Compound, Space group, Functional, Remark, Result
FrAuBr2Cl, I4/mmm, DFT-HSE06, -, calculated band gap 0.85 eV
Au2SnBi, R3m, r2SCAN+rVV10, -, mean Bader basin volume (Au) 25.5 Å³; mean Bader basin volume (Sn) 20.9 Å³; mean Bader basin volume (Bi) 25.3 Å³
ZrIn, P4/mmm, DFT-r2SCAN, -, resistivity times mean free path along worst axis 17.1 ×10⁻¹⁶ Ω m²
Na3Mg2NpO6, C2/m, DFT-r2SCAN, -, effective density of valence states at 300 K 1.1e+21 per cm³; distance to the next valence band of its spin 0.52 eV; distance to the valence top of the other spin 1.94 eV
K4HfO4, P-1, DFT-r2SCAN, -, cohesive energy with spin-orbit coupling 4.59 eV/atom
fluornatrocoulsellite (Na3CaMg3AlF14), -, DFT-r2SCAN, -, hole mass (in the ab plane) 46 m_e; hole mass (along c) 15 m_e
YAgW2O8, P1, r2SCAN+SOC, -, valence spin splitting 61 meV; valence spin splitting coefficient α 0.19 eV Å; conduction spin splitting 23 meV
PtAu8Zn2, C2/m, DFT-r2SCAN, -, nearest neighbours (Au–Zn) 2.74 Å; nearest neighbours (Pt–Au) 2.80 Å
Cs4RbNaAs2, P-6m2, r2SCAN+SOC, -, valence spin splitting 74 meV; conduction spin splitting 0.00 meV
TmNi4Au, F-43m, DFT-r2SCAN, 4f levels left out, states at Fermi level with spin-orbit coupling 0.86 per eV per atom
Fr3Ca2At2Br5, I4/mmm, r2SCAN+rVV10, -, mean Bader basin volume (Fr) 44.9 Å³; mean Bader basin volume (Ca) 13.6 Å³; mean Bader basin volume (At) 65.0 Å³; mean Bader basin volume (Br) 40.4 Å³
Y3TiAl8, R3m, DFT-r2SCAN, -, energy of formation -0.50 eV/atom
C16H8N6, P21/c, r2SCAN+rVV10 shifted to the HSE06 gap, -, refractive index at 589 nm (at 34° from c) 1.61; refractive index at 589 nm (at 36° from a) 2.09; refractive index at 589 nm (along b) 2.16
Ba6Ag2Zn, Fmmm, r2SCAN+rVV10, -, shear modulus 9.5 GPa; Young's modulus 23.9 GPa; Poisson ratio 0.26; density 4.81 g/cm³; hydrostatic bulk modulus 16.5 GPa; universal anisotropy index 0.30
Zr2Ni3Ga5, Cmc2_1, DFT-r2SCAN, -, resistivity times mean free path along worst axis 77.9 ×10⁻¹⁶ Ω m²
Ni7Ir2Cu2, P-1, DFT-r2SCAN, -, "sizes of spin moments (with spin-orbit coupling, Ni) 0.78 μB; sizes of spin moments (with spin-orbit coupling, Ir) 0.56 μB; net spin moment (with spin-orbit coupling) 6.28 μB per formula unit"